Calculated properties

K2SnTe5 [I4/mcm] | G0W0@r2SCAN (with r2SCAN's spin-orbit coupling added) | smallest direct bandgap in single-shot GW (G₀W₀) with spin–orbit effects 1.09 eV | computed difference between the direct and fundamental band gaps (G0W0+SOC) 0.04 eV